Calculated properties

compound  system  functional  remark  result
clean (0001) surface of β-Si3N4  Mo atom (bonded to 6 C, and to Si of the surface) of intact adsorbed Mo(CO)6, adsorbate coverage of 0.67 per nm²  HSE06 ΔSCF on r2SCAN+rVV10 geometries  not checked against measurements; the surface is metastable, as it has a lower form; at best metastable, as a reacted form is lower; less sure for a transition metal in a compound  Mo 3d5/2 BE shift from Mo bonded to 6 C in gaseous hexacarbonylmolybdenum -0.50 eV
uncovered (111) face of palladium  Mo atom (in C5MoO5; bonded to 4 C and O, and to 2 Pd of the surface) of reacted Mo(CO)6 (split into C5MoO5 (on Pd) and CO (on Pd)), adsorbate coverage of 0.95 per nm²  PBEsol ΔSCF on r2SCAN+rVV10 geometries  not checked against measurements; other products may be lower; less sure for a transition metal in a compound  vacuum-referenced Mo 3d5/2 binding-energy shift from Mo bonded to 6 C in gas-phase molybdenum hexacarbonyl (using the adsorbate-free surface's work function) -1.77 eV
uncovered (111) face of iridium  Mo atom (in Cl2MoO; bonded to O and 2 Cl, and to 2 Ir of the surface) of the adsorbed product of the step MoO2Cl2 → MoOCl2* + O*, adsorbate coverage of 0.98 per nm²  PBEsol ΔSCF on r2SCAN+rVV10 geometries  not checked against measurements; the product may have lower forms; less sure for a transition metal in a compound  work-function-corrected Mo 3d5/2 BE shift (adsorbate-free surface Φ added) relative to Mo coordinated by 2 O and 2 Cl in gas-phase MoO2Cl2 -4.31 eV
In2O3(111) (bixbyite, hydroxylated, bridging OH: 3.4 nm⁻²)  Mo atom (in F5Mo; bonded to 5 F, and to O of the surface) of reacted MoF6 (split into F5MoO (with O from the slab, on In) and F (on In)), adsorbate coverage of 0.56 per nm²  PBEsol ΔSCF on r2SCAN+rVV10 geometries  not checked against measurements; other products may be lower; less sure, as electrons probably drifted into a level that the hole pulls down; less sure for a transition metal in a compound  Mo 3d5/2 XPS peak shift in binding energy, referenced to Mo with 6 bonded F neighbours in MoF6 vapour -5.52 eV